alpha-quartz germanium dioxide, complex formed by an O vacancy and an Y dopant on a Ge site (V_{O}–Y_{Ge}), in the q = +1 charge state / r²SCAN / Bader charge of Ge (one atom 2.1 Å from the defect's centre): 2.47 e / Bader charge of O (mean over 2 atoms 2.2 Å from the defect's centre): -1.25 e / Bader charge of O (one atom 2.3 Å from the defect's centre): -1.30 e / Bader charge of O (one atom 2.8 Å from the defect's centre): -1.28 e / Bader charge of O (one atom 3.1 Å from the defect's centre): -1.27 e / Bader charge of O (one atom 3.3 Å from the defect's centre): -1.27 e
H-covered Ge(100)-p(2×1) with all dimers doubly occupied (one H per dimer Ge), surface Ge atom (bonded to 3 Ge, and to Cl of the adsorbate; 0.1 Å below the adsorbate-free surface's top heavy atom) beside the adsorbed product of the step Ge-H* + BCl3 → Ge-Cl* + BHCl2, surface coverage 0.78 nm⁻² / r2SCAN on r2SCAN+rVV10 geometries (remark: the product may have lower forms) / Bader charge of Ge (ground state): 0.45 e / Bader charge of Ge (with the core hole, counting its charge): 0.20 e